DFT results

low-density amorphous structure of InGaZnO4 at 5.53 grams per cubic centimetre, Zn atom (with a share of the trapped electrons; neighbours O at 1.99, 2.02 and 2.15 Å; nearest metal Ga at 2.44 Å; 2.67 Å from the defect) at an O vacancy holding one H (charge -1; as H on metal; the missing O was bonded to 2 In and 1 Zn; nearest metals In at 2.0 Å, In at 2.1 Å, Zn at 2.7 Å, Zn at 3.5 Å and In at 3.6 Å)
functional: r2SCAN meta-GGA
remark: a learned potential made the glass; it may ionize in a larger cell; metals trap two of the electrons, and in HSE06 such forms are almost never as stable as charge +1
additional s electron count in the atom's sphere compared with its defect-free value: 0.08

amorphous In-Ga-Zn oxide (In:Ga:Zn = 4:2:3), Zn atom (with a share of the trapped electrons; neighbours O at 1.96, 1.96 and 2.05 Å; nearest metal In at 2.74 Å; 2.91 Å from the defect) at interstitial H (charge -1; as a hydroxyl; nearest metals Zn at 2.3 Å, Ga at 2.5 Å, Zn at 2.6 Å, In at 2.8 Å and Zn at 2.9 Å)
functional: r2SCAN meta-GGA
remark: a learned potential made the glass; it may ionize in a larger cell; metals trap two of the electrons, and in HSE06 such forms are almost never as stable as charge +1; includes a lasting rearrangement of the glass
additional s electron count in the atom's sphere compared with its defect-free value: 0.06

amorphous In-Ga-Zn oxide (In:Ga:Zn = 5:1:3), In atom (with a share of the trapped electrons; neighbours O at 2.08, 2.22, 2.28 and 2.59 Å; nearest metal In at 2.84 Å; 2.0 Å from the defect) at an O vacancy (charge 0; the missing O was bonded to 3 In and 1 Ga; nearest metals In at 2.0 Å, In at 2.1 Å, In at 2.3 Å, Ga at 2.6 Å and In at 3.5 Å)
functional: r2SCAN meta-GGA
remark: a learned potential made the glass; it may ionize in a larger cell
additional s electron count in the atom's sphere compared with its defect-free value: 0.23

amorphous In-Ga-Zn oxide (In:Ga:Zn = 4:1:1), In atom (with a share of the trapped electrons; neighbours O at 2.09, 2.18, 2.23 and 2.49 Å; nearest metal Zn at 3.06 Å; 1.69 Å from the defect) at an O vacancy (charge 0; the missing O was bonded to 3 In and 1 Zn; nearest metals In at 1.7 Å, In at 2.1 Å, Zn at 2.3 Å, In at 2.4 Å and Zn at 3.3 Å)
functional: r2SCAN meta-GGA
remark: a learned potential made the glass; it may ionize in a larger cell
additional s electron count in the atom's sphere compared with its defect-free value: 0.14

non-crystalline In-Ga oxide of metal composition In:Ga = 1:1, Ga atom (with a share of the trapped electrons; neighbours O at 1.88, 1.90 and 1.96 Å; nearest metal Ga at 2.43 Å; 3.1 Å from the defect) at interstitial H (charge -1; as a hydroxyl; nearest metals Ga at 2.4 Å, In at 2.6 Å, Ga at 2.9 Å, Ga at 3.0 Å and Ga at 3.1 Å)
functional: r2SCAN meta-GGA
remark: a learned potential made the glass; metals trap two of the electrons, and in HSE06 such forms are almost never as stable as charge +1; includes a lasting rearrangement of the glass
additional s electron count in the atom's sphere compared with its defect-free value: 0.13

non-crystalline In-Zn oxide of metal composition In:Zn = 1:5, Zn atom (with a share of the trapped electrons; neighbours O at 1.97, 1.99 and 2.00 Å; nearest metal Zn at 2.61 Å; 2.11 Å from the defect) at an O vacancy (charge 0; the missing O was bonded to 4 Zn; nearest metals Zn at 1.4 Å, Zn at 1.7 Å, Zn at 2.1 Å, Zn at 2.5 Å and Zn at 3.6 Å)
functional: r2SCAN meta-GGA
remark: a learned potential made the glass
additional s electron count in the atom's sphere compared with its defect-free value: 0.06

amorphous In-Ga-Zn-O (In:Ga:Zn = 1:1:2), Zn atom (with a share of the trapped electrons; neighbours O at 1.93, 2.05 and 2.25 Å; nearest metal Ga at 2.41 Å; 4.02 Å from the defect) at interstitial H (charge -1; as a hydroxyl; nearest metals Zn at 2.3 Å, Zn at 2.3 Å, Ga at 2.5 Å, Ga at 2.8 Å and In at 3.0 Å)
functional: r2SCAN meta-GGA
remark: a learned potential made the glass; metals trap two of the electrons, and in HSE06 such forms are almost never as stable as charge +1
additional s electron count in the atom's sphere compared with its defect-free value: 0.11

amorphous In-Ga-Zn-O (In:Ga:Zn = 2:1:1), In atom (with a share of the trapped electrons; neighbours O at 2.11, 2.18, 2.20, 2.26 and 2.26 Å; nearest metal In at 2.87 Å; 1.86 Å from the defect) at an O vacancy (charge 0; the missing O was bonded to 3 In; nearest metals In at 1.7 Å, In at 1.9 Å, In at 2.3 Å, In at 3.1 Å and Ga at 3.3 Å)
functional: r2SCAN meta-GGA
remark: a learned potential made the glass
additional s electron count in the atom's sphere compared with its defect-free value: 0.05

amorphous In-Ga-Zn-O (In:Ga:Zn = 2:1:2), Zn atom (with a share of the trapped electrons; neighbours O at 2.01, 2.14 and 2.16 Å; nearest metal In at 2.66 Å; 2.72 Å from the defect) at interstitial H (charge -1; as a hydroxyl; nearest metals Zn at 2.5 Å, In at 2.6 Å, Ga at 2.6 Å, Zn at 2.6 Å and Zn at 2.7 Å)
functional: r2SCAN meta-GGA
remark: a learned potential made the glass; it may ionize in a larger cell; metals trap two of the electrons, and in HSE06 such forms are almost never as stable as charge +1
additional s electron count in the atom's sphere compared with its defect-free value: 0.09

amorphous In-Ga-Zn-O (In:Ga:Zn = 1:2:1), In atom (with a share of the trapped electrons; neighbours O at 2.16, 2.23, 2.32 and 2.35 Å; nearest metal Ga at 2.79 Å; 4.42 Å from the defect) at interstitial H (charge -1; as a hydroxyl; nearest metals Zn at 2.5 Å, Zn at 2.5 Å, Zn at 2.5 Å, Ga at 3.2 Å and Ga at 3.2 Å)
functional: r2SCAN meta-GGA
remark: a learned potential made the glass; metals trap two of the electrons, and in HSE06 such forms are almost never as stable as charge +1; includes a lasting rearrangement of the glass
additional s electron count in the atom's sphere compared with its defect-free value: 0.15

non-crystalline Ga-Zn oxide of metal composition Ga:Zn = 1:2, Ga atom (with a share of the trapped electrons; neighbours O at 1.91, 1.98, 2.05 and 2.27 Å; nearest metal Ga at 2.56 Å; 1.57 Å from the defect) at an O vacancy (charge 0; the missing O was bonded to 2 Ga and 1 Zn; nearest metals Ga at 1.6 Å, Ga at 1.6 Å, Zn at 2.9 Å, Zn at 3.4 Å and Zn at 3.4 Å)
functional: r2SCAN meta-GGA
remark: a learned potential made the glass; includes a lasting rearrangement of the glass
additional s electron count in the atom's sphere compared with its defect-free value: 0.07

amorphous In-Ga oxide (In:Ga = 2:1), In atom (with a share of the trapped electrons; neighbours O at 2.05, 2.14, 2.18 and 2.20 Å; nearest metal In at 2.78 Å; 4.86 Å from the defect) at interstitial H (charge -1; as a hydroxyl; nearest metals Ga at 2.4 Å, In at 2.5 Å, Ga at 2.6 Å, In at 2.6 Å and In at 2.7 Å)
functional: r2SCAN meta-GGA
remark: a learned potential made the glass; metals trap two of the electrons, and in HSE06 such forms are almost never as stable as charge +1
additional s electron count in the atom's sphere compared with its defect-free value: 0.08

amorphous In-Ga-Zn-O (In:Ga:Zn = 1:3:2), In atom (with a share of the trapped electrons; neighbours O at 2.28, 2.31, 2.48 and 2.55 Å; nearest metal Zn at 3.18 Å; 3.47 Å from the defect) at interstitial H (charge -1; as a hydroxyl; nearest metals Zn at 2.2 Å, Ga at 2.5 Å, Ga at 2.7 Å, In at 2.8 Å and Ga at 3.0 Å)
functional: r2SCAN meta-GGA
remark: a learned potential made the glass; it may ionize in a larger cell; metals trap two of the electrons, and in HSE06 such forms are almost never as stable as charge +1; includes a lasting rearrangement of the glass
additional s electron count in the atom's sphere compared with its defect-free value: 0.35

amorphous In-Ga-Zn-O (In:Ga:Zn = 3:1:2), In atom (with a share of the trapped electrons; neighbours O at 2.08, 2.12, 2.19, 2.20 and 2.34 Å; nearest metal Ga at 3.07 Å; 2.19 Å from the defect) at an O vacancy holding one H (charge -1; as H on metal; the missing O was bonded to 3 In; nearest metals In at 1.5 Å, In at 2.2 Å, Ga at 2.5 Å, In at 2.7 Å and In at 3.5 Å)
functional: r2SCAN meta-GGA
remark: a learned potential made the glass; it may ionize in a larger cell; metals trap two of the electrons, and in HSE06 such forms are almost never as stable as charge +1; includes a lasting rearrangement of the glass
additional s electron count in the atom's sphere compared with its defect-free value: 0.05

amorphous In-Ga-Zn oxide (In:Ga:Zn = 10:1:1), In atom (with a share of the trapped electrons; neighbours O at 2.11, 2.14, 2.24, 2.29 and 2.31 Å; nearest metal In at 2.88 Å; 1.91 Å from the defect) at an O vacancy (charge 0; the missing O was bonded to 3 In; nearest metals In at 1.3 Å, In at 1.9 Å, In at 2.5 Å, In at 3.6 Å and In at 3.6 Å)
functional: r2SCAN meta-GGA
remark: a learned potential made the glass; includes a lasting rearrangement of the glass
additional s electron count in the atom's sphere compared with its defect-free value: 0.05

non-crystalline In-Ga oxide of metal composition In:Ga = 3:1, In atom (with a share of the trapped electrons; neighbours O at 2.10, 2.14, 2.19, 2.21 and 2.32 Å; nearest metal In at 3.00 Å; 2.23 Å from the defect) at an O vacancy (charge 0; the missing O was bonded to 3 In; nearest metals In at 1.8 Å, In at 2.2 Å, In at 2.3 Å, In at 2.8 Å and Ga at 3.8 Å)
functional: r2SCAN meta-GGA
remark: a learned potential made the glass
additional s electron count in the atom's sphere compared with its defect-free value: 0.05